Formula	Symmetry	Case	Method	Result
MnFeIrGa	F-43m	-	r2SCAN	DOS at the Fermi level (SOC included) 0.86 per eV per atom
CrBe12	I4/mmm	-	r2SCAN	ΔEf -0.06 eV per atom
Sc2Ru3Zn	R-3m, rhombohedral	Ru-99 Mossbauer data	r2SCAN	isomer shift (IS) at the Ru site relative to Ru metal 0.07 mm/s; quadrupole coupling eQV_zz at the Ru site -0.38 mm/s; ruthenium electric field gradient (Vzz) -4.88 ×10²¹ V/m²; EFG asymmetry parameter η at the Ru site 0.75
RhPdSn4	P4/mmm	-	r2SCAN	tin electric field gradient (Vzz) -5.10 ×10²¹ V/m²; EFG asymmetry parameter η at the Sn site 0.95
C4H16In2N2Sb2Se7	C2/c, monoclinic	-	r²SCAN+rVV10	NN N–H separation 1.03 Å; NN H–C separation 1.09 Å; NN H–Se separation 2.46 Å; NN In–Se separation 2.59 Å; NN Sb–Se separation 2.59 Å
C20H26N4O6S2	P-1, triclinic	-	r²SCAN+rVV10	computed minimum direct band gap 2.27 eV
YSb2	Pnma, orthorhombic	-	r²SCAN+rVV10	product of resistivity and electron mean free path along the least favourable axis 59.5 ×10⁻¹⁶ Ω m²
ZrCoZn3	P21/m, monoclinic	-	r2SCAN	modulus of the cobalt nuclear quadrupole coupling e²Qq/h 19.0 MHz; frequency of the uppermost Co NQR line 4.03 MHz
LiAcCl4	I41/a, tetragonal	-	r²SCAN+rVV10	hole effective mass in the ab plane 5.7 m_e; hole mass parallel to the c-axis 7.9 m_e
ScZrPd2	Cmcm	-	r2SCAN	cell volume per atom 18.4 Å³/atom
Nb2Mn3Ni	R-3m, rhombohedral	-	r2SCAN	average on-site plus induced spin moment μs per Mn 2.25 Bohr magnetons
RhAuBi3	P21/c, monoclinic	-	r²SCAN+rVV10	Rh 4d electron count per atom (filled states) 8.5; mean energy of the filled rhodium 4d states measured from the Fermi level -2.35 eV; Au 5d electron count per atom (filled states) 9.6; mean energy of the filled gold 5d states measured from the Fermi level -5.02 eV; Bi 6s electron count per atom (filled states) 1.8; mean energy of the filled bismuth 6s states measured from the Fermi level -11.06 eV
NbRh2	Pnma, orthorhombic	-	r2SCAN	DOS(EF) 0.68 per eV per atom
ordered CaBr0.5Cl1.5	C2/m, monoclinic	-	r²SCAN+rVV10	NN Ca–Cl separation 2.73 Å; NN Ca–Br separation 2.88 Å
BaY2In2	P4/mbm, tetragonal	-	r2SCAN	average Ba Bader charge 1.00 e; average Y Bader charge 1.30 e; average In Bader charge -1.80 e
LiUI4	C2/m, monoclinic	-	r²SCAN+rVV10	electron effective mass 0.99 m_e
Sc4InGaO	Cmcm	-	r2SCAN	−ε1/ε2 at 633 nm 0.04; opaque-surface solar absorptance α_sol 47 %; visible light transmission (VLT) through a 10 nm film 33 %; width of the hyperbolic region 0.00 eV; average imaginary part of the interband relative permittivity (800–2500 nm) 32
Tl3Bi3PaSe8	R-3m, rhombohedral	-	r²SCAN+rVV10 shifted to the HSE06 gap	long-wavelength index of refraction 3.38; optical dielectric constant 11.4; optical constant n at 589 nm 3.87; long-wavelength birefringence 0.010; refractive-index anisotropy at 589 nm 0.049; energy at which direct absorption first reaches 1 per micrometre 1.05 eV
TlCdRhCl6	P312, trigonal	-	r²SCAN+rVV10 shifted to the HSE06 gap	energy at which direct absorption first reaches 1 per micrometre 3.25 eV; computed optical absorption onset relative to Eg 0.28 eV; energy at which direct absorption first reaches 10 per micrometre 3.30 eV; absorption coefficient at 589 nm from direct transitions 0.00 per μm; ideal solar conversion efficiency of a 0.5 micron thick PV cell without phonon-assisted absorption 2.3 %
LaCe2Ge	P21/m, monoclinic	-	r2SCAN	ħω_p 1.14 eV; Fermi velocity vF (rms) 1.07 ×10⁵ m/s; λ × ρ0 44.7 ×10⁻¹⁶ Ω m²; ωp,min 0.81 eV; max. plasma freq. 1.41 eV; electrical resistivity times electron mean free path (ρ·λ) for transport along the best axis 30.4 ×10⁻¹⁶ Ω m²
AuSb2As2	C2/m, monoclinic	-	r²SCAN+rVV10	modulus of the arsenic nuclear quadrupole coupling e²Qq/h 33.6 MHz; frequency of the uppermost As NQR line 16.8 MHz
Nb2NiSe4S2	C2/m	-	r²SCAN+rVV10	Ni 3d electron count per atom (filled states) 8.7; mean energy of the filled nickel 3d states measured from the Fermi level -1.99 eV; Nb 4d electron count per atom (filled states) 4.0; Se 4p electron count per atom (filled states) 4.3; mean energy of the filled selenium 4p states measured from the Fermi level -3.01 eV; S 3p electron count per atom (filled states) 4.4
Nb6RhPt5	Immm	-	r2SCAN	product of resistivity and electron mean free path along the least favourable axis 9.81 ×10⁻¹⁶ Ω m²
Fr2CuScCl6	Fm-3m, cubic	-	r²SCAN+rVV10	Cu 3d electron count per atom (filled states) 9.9; centre of gravity of the occupied Cu 3d states with respect to the top of the valence band -0.42 eV; Sc 3d electron count per atom (filled states) 1.5; Cl 3p electron count per atom (filled states) 5.6; centre of gravity of the occupied Cl 3p states with respect to the top of the valence band -3.53 eV